Calculated properties

gas-phase dissociative ionization e⁻ + PbMe2 → PbMe⁺ + CH3 + 2 e⁻
functional: ωB97M-V//ωB97X-D3(BJ)
remark: not checked against measurements
0 K thermochemical threshold energy: 8.62 eV

amorphous InGaZnO_x (In/Ga/Zn molar ratio 1/3/2), O atom (bonded to 2 Ga and 1 Zn; 2.96 Å from the defect) at an O vacancy holding one H (charge +1; as H on metal; the missing O was bonded to 1 Ga and 3 Zn; nearest metals Ga at 1.7 Å, Zn at 2.1 Å, Zn at 2.1 Å, Zn at 2.3 Å and Ga at 3.0 Å)
functional: HSE06 on r²SCAN geometries
remark: such values missed their lab check; a learned potential made the glass
¹⁷O quadrupolar coupling constant C_Q: 4.80 MHz

non-crystalline Si3N4 with 4.3 surface NH2 and 4.3 surface NH per square nanometer, WCl5 adsorbed, at a gas pressure of 10 Pa, in a 1.16 nm² simulation cell
functional: transition-state theory on r²SCAN+rVV10
remark: not checked against measurements; includes a surface proton's move; one patch of a glass that a learned potential made; the slab has a lower form
log10(equilibrium coverage) of the molecularly adsorbed species at 250 °C, as a fraction of sites and with reactions neglected: 0.0

single gas-phase pair of neutral H and Co atoms, lowest state found, referenced to the free atoms
functional: scalar-relativistic LDA
remark: not checked against measurements
E_int at R = 0.6 Å: 30.50 eV
E_int at R = 0.7 Å: 16.20 eV
E_int at R = 0.8 Å: 8.148 eV
E_int at R = 0.9 Å: 3.417 eV
E_int at R = 1 Å: 0.462 eV
E_int at R = 1.1 Å: -1.313 eV